Computed values

Crystal; Space group; System; Functional; Remark; Result
TaP2 (tantalum diphosphide); P6/mmm, #191; -; LDA; -; volume 14.1 Å³ per atom
Sn3MoS7Te; P3m1, #156; -; LDA; -; density of states within about 0.4 eV of the Fermi level 0.407 states/eV per atom
Pd6FeHf; P4/mmm, #123; (001) plane strained biaxially by -1.6%; GGA-PBEsol; -; strain normal to the (001) plane 1.875 %
Al5Ag4; P-1, #2; -; EAM (force field); without LO-TO splitting; highest zone-center phonon 255 cm⁻¹